Formula  Case  Method  Remark  Result
a-HfO2 (6.7 OH/nm²)  reaction O-H* + HfCp(NMe2)3 → O-Hf(C5H5)(NMe2)2* + HNMe2 (HfCp(NMe2)3 = (cyclopentadienyl)tris(dimethylamido)hafnium) at a full inhibitor layer of ethanol (bound by EtOH + OH* → C2H5O* + H2O; 5.9 per nm²), 1.19 nm² cell  HSE06-D3(BJ)//r2SCAN+rVV10  not checked against measurements; a surface atom is drawn up, over an unknown barrier; an unconfirmed saddle; one patch of a glass that a learned potential made  E_TS relative to the separated reactants 1.68 eV; E_a from the adsorbed state 2.53 eV; ΔE_TS, inhibited minus uninhibited surface, each at its best site 3.43 eV
bare Ge(100), with buckled dimers (p(2×2))  O atom (bonded to Mo) of intact adsorbed MoO2Cl2, coverage 0.78 per nm²  r2SCAN+rVV10  -  bonded O–Mo distance 1.67 Å; vertical position with respect to the top non-H surface atom prior to adsorption 2.5 Å
SiH3 adsorbed on α-cristobalite SiO2(101) with 4.9 single silanols per nm²  coverage 0.61 per nm², intact  r2SCAN+rVV10  -  total Bader charge summed over the adsorbate atoms, net of nuclear charge 0.02 e; ΔE_vac on adsorption 0.00 eV; absolute Hirshfeld spin moment of the adsorbate 0.95 Bohr magnetons
Al(N(CH3)2)3* on Al/Ir-terminated IrAl(110)  -  RPBE//rev-vdW-DF2  the same calculation in rev-vdW-DF2 missed its lab check on binding energies  Gibbs free energy change on adsorption (harmonic) at 200 °C and 10 Pa 0.42 eV; Gibbs free energy change on adsorption (harmonic) at 300 °C and 10 Pa 0.73 eV; Gibbs free energy change on adsorption (harmonic) at 400 °C and 10 Pa 1.03 eV